DFT (PBE) predicts that Ni<sub>6</sub>MoSi<sub>6</sub> (#191) (under biaxial strain of +1.2% in the (0001) plane) has a lowest optical phonon at the zone centre (negative if imaginary) of -76.67 cm⁻¹.
SevenNet-l3i5 (machine-learned potential) predicts that ordered Mg<sub>0.5</sub>Cd<sub>0.5</sub>Te (#115) (-1.2% [001] uniaxial strain) has a lowest optical phonon at the zone centre (negative if imaginary) of 36.50 cm⁻¹.
PBEsol+D3(BJ) predicts that LiGa (Fd-3m) has a lowest optical phonon at the zone centre (negative if imaginary) of 190.8 cm⁻¹.
PET-OMat-S (machine-learned potential) predicts that Bi<sub>3</sub>FeAl<sub>2</sub>O<sub>9</sub> (#123) has a lowest optical phonon at the zone centre (negative if imaginary) of -180.4 cm⁻¹.
DFT (PBE) predicts that a 2D form of ZnIn<sub>2</sub>S<sub>4</sub> (strained -2.4% along both in-plane axes) has a lowest optical phonon at the zone centre (negative if imaginary) of 18.72 cm⁻¹.
EAM (force field) gives ordered W<sub>0.5</sub>Mo<sub>0.5</sub> (#65) (under biaxial strain of -3% in the (001) plane) a lowest optical phonon at the zone centre (negative if imaginary) of 139.6 cm⁻¹.
PET-OMat-S (machine-learned potential) gives RuGe (#221) (-1.2% [001] uniaxial strain) a lowest optical phonon at the zone centre (negative if imaginary) of 159.5 cm⁻¹.
PET-OMat-S (machine-learned potential) gives Cs<sub>2</sub>BaSi<sub>4</sub> (#46) a lowest optical phonon at the zone centre (negative if imaginary) of -33.91 cm⁻¹.
MACE-MPA-0 (machine-learned potential) gives ordered AlP<sub>0.6</sub>As<sub>0.4</sub> (#160) (uniaxially strained by +2% along [0001], zero transverse strain) a lowest optical phonon at the zone centre (negative if imaginary) of 63.91 cm⁻¹.
PET-MAD-S 1.6 (machine-learned potential) predicts that ordered Na<sub>1.5</sub>Li<sub>1.5</sub>Bi (#156) has a lowest optical phonon at the zone centre (negative if imaginary) of 34.82 cm⁻¹.
SevenNet-l3i5 (machine-learned potential) gives ScTaO<sub>4</sub> (#119) a lowest optical phonon at the zone centre (negative if imaginary) of 108.5 cm⁻¹.
WC predicts that NaCl-type ScS (under biaxial strain of +2% in the (001) plane) has a lowest optical phonon at the zone centre (negative if imaginary) of 280.9 cm⁻¹.
r2SCAN+rVV10 predicts that SnGe3Se2Te2 (Pm) has a lowest optical phonon at the zone centre (negative if imaginary) of 24.63 cm⁻¹.
PET-OMAD-S (machine-learned potential) predicts that Lu2Ru2GeSi (Pmn21) has a lowest optical phonon at the zone centre (negative if imaginary) of 84.88 cm⁻¹.
PET-MAD-S 1.6 (machine-learned potential) gives ordered Zr<sub>0.5</sub>Ti<sub>0.5</sub>O<sub>2</sub> (#115) (pressure: 12 GPa) a lowest optical phonon at the zone centre (negative if imaginary) of -153.6 cm⁻¹.
vdW-DF-cx predicts that InBNSb (#187) has a lowest optical phonon at the zone centre (negative if imaginary) of -196.4 cm⁻¹.
revPBE+D3(BJ) gives LiBSe2 (P3m1) a lowest optical phonon at the zone centre (negative if imaginary) of 47.12 cm⁻¹.
DFT (PBEsol) predicts that ZnPbSSe (R3m) has a lowest optical phonon at the zone centre (negative if imaginary) of 61.47 cm⁻¹.
DFT (PBEsol) gives tetragonal rutile SnO<sub>2</sub> a lowest optical phonon at the zone centre (negative if imaginary) of 103.0 cm⁻¹.
MACE-MPA-0 (machine-learned potential) predicts that calcite-type AlBO3 (R-3c) has a lowest optical phonon at the zone centre (negative if imaginary) of 283.6 cm⁻¹.
rVV10 predicts that hcp Al ((0001) plane strained biaxially by +1%, remaining dimensions unchanged) has a lowest optical phonon at the zone centre (negative if imaginary) of 137.4 cm⁻¹.
GFN1-xTB (tight binding) predicts that SbAl5P3As3 (Cm) has a lowest optical phonon at the zone centre (negative if imaginary) of 51.70 cm⁻¹.
DFT (PBE) gives ordered ZnTe<sub>0.5</sub>S<sub>0.5</sub> (#115) a lowest optical phonon at the zone centre (negative if imaginary) of 66.69 cm⁻¹.
PET-OMAD-S (machine-learned potential) gives Ga3Sb2P5 (R3m) a lowest optical phonon at the zone centre (negative if imaginary) of 32.93 cm⁻¹.